Simulation summary

## Al4As3P (#215), V_Al^0 center, 32-atom cell
r2SCAN results
mean outward relaxation of the nearest neighbours around the defect: -0.012 Å
maximum host-atom displacement: 0.170 Å

## CoNiCu (#44), (010) surface, 9.0 Å film
r2SCAN results
remark: doubtful: it includes the strain energy of another functional's geometry
surface energy per unit area: 2.1 J/m2

## face-centered cubic platinum, (111) surface, 16.0 Å film
PBE results
surface energy per unit area: 1.6 J/m2
measured: Pt (Fm-3m): mean surface energy = 2.28 J/m² (solid at melting point)

## AlB2N3 (#119), (100) surface, 5.4 Å film
PBEsol results
E_vac − E_VBM: 5.6 eV

## CdZn3O4 (P3m1), neutral Zn vacancy (site 1 of 3), 32-atom cell
PBE results
mean outward relaxation of the nearest neighbours around the defect: 0.194 Å
maximum host-atom displacement: 0.218 Å

## magnesium (#225), (311) surface, 5.4 Å film
PBEsol results
remark: doubtful
electronic DOS in a window of about ±0.2 eV centered on the Fermi energy: 0.723 states/eV per atom

## TiVSi4 (#38), (010) surface, 7.0 Å film
PBE results
surface energy per unit area: 1.8 J/m2

## L12 PdPt3, (111) surface, 11.4 Å film
PW91 results
electronic DOS in a window of about ±0.2 eV centered on the Fermi energy: 1.998 states/eV per atom

## In4PAs3 (#25), Te_As center (site 2 of 2), 16.7% Te
PBE results
a: 4.398 Å
unit-cell parameter b: 8.848 Å
c-axis lattice parameter: 6.220 Å
⟨d_NN⟩ (dopant site, 4-fold coordination): 2.938 Å
change in average atomic volume: 4.965 %

## hexagonal lithium peroxide
PBE results
directionally averaged hole effective mass (harmonic mean): 3.065 m0

## W3Mo (#11), (010) surface, 8.9 Å film
PBEsol results
electronic DOS in a window of about ±0.2 eV centered on the Fermi energy: 0.743 states/eV per atom

## CdHgAsI (R3m)
PBE results
volume per atom: 35 Å³ per atom

## BiSb3S2Te4 (#8), (010) surface, 4.2 Å film
HSE03 results
calculated smallest valence-to-conduction band gap at the same k-point: 1.554 eV

## Zn4Pb3GeO8, 2D sheet
PBE results
ΔE_f: -1.0 eV per atom

## orthorhombic PtSi (Pnma), neutral Si vacancy, under -2% of biaxial strain in the (001) plane, 32-atom cell
PBEsol results
mean outward relaxation of the nearest neighbours around the defect: -0.024 Å
maximum host-atom displacement: 0.157 Å

## bismuth tantalate (#141), (110) surface, 5.3 Å film
revPBE results
remark: doubtful: it includes the strain energy of another functional's geometry
surface energy per unit area: 0.4 J/m2

## 1T-HfS2 (P-3m1), sheet, 1 layer
LDA results
CBM depth below vacuum: 5.4 eV

## Ni4BiAs3P4 (P1)
PET-OMat-S (machine-learned potential) results
modulus of rigidity (Hill average): 52.31 GPa
Young's modulus E in the Hill approximation: 136.1 GPa
maximum zone-centre phonon frequency ω_max of the modelled cell: 375.7 cm-1
mixing energy relative to NiAsP and NiBiP in the Pca21 structure: 34.77 meV atom⁻¹

## Pb3ZrTi2O9 (Cmm2), neutral Zr-on-Ti antisite, 30-atom cell, from the pure elements
MACE-MPA-0 (machine-learned potential) results
energy of formation: -0.3 eV

## Sc3Al (P63/mmc), (0001) surface, 5.0 Å film
r2SCAN results
electronic DOS in a window of about ±0.2 eV centered on the Fermi energy: 1.439 states/eV per atom

## NbTaC2 (P4/mmm), (110) surface, 9.0 Å film
PBE results
electronic DOS in a window of about ±0.2 eV centered on the Fermi energy: 0.426 states/eV per atom

## LaGa2 (#191)
LDA+SOC results
electronic DOS in a window of about ±0.2 eV centered on the Fermi energy: 0.565 states/eV per atom
⟨v_F⟩: 4.562 10⁵ m/s

## NaPH6 (#166)
PBE results
a: 6.381 Å
c-axis lattice parameter: 5.974 Å
density: 1.419 g/cm^3
mean nearest-neighbour (NN) spacing: 1.623 Å
average distance from P to its 6 nearest neighbors: 1.505 Å

## LaAu2 (P6/mmm), (10-11) surface, 8.1 Å film
r2SCAN results
surface energy per unit area: 0.8 J/m2

## Re3MoO12 (#123)
PBE results
calculated E_g: 0.0 eV

## Ga2TeSe (P3m1), sheet, 1 layer
r2SCAN+D3(BJ) results
remark: doubtful
CBM depth below vacuum: 3.6 eV

## Sr2TiNbO6 (P4/mmm)
SevenNet-0 (machine-learned potential) results
volume per atom: 13 Å³ per atom

## wurtzite cadmium telluride (#186), Cd_i^0 center, 36-atom cell, Cd-rich
PBE results
remark: doubtful: it includes the strain energy of another functional's geometry
energy of formation: 1.5 eV

## gallium telluride, Ga_Te^0 center in a sheet, 36-atom cell, Te-rich
PET-OMat-S (machine-learned potential) results
energy of formation: 2.7 eV

## tantalum nitride, thin film exposing the (10-10) face, about 8 Å thick, with Hf for the outermost Ta
WC results
electronic DOS in a window of about ±0.2 eV centered on the Fermi energy: 0.346 states/eV per atom

## FePd2Pt (#69)
SevenNet-l3i5 (machine-learned potential) results
ΔE_f: -0.1 eV per atom

## InGaSeTe (#160), 2D sheet, 1 layer
HSE06@PBE results
remark: doubtful
E_vac − E_VBM: 5.2 eV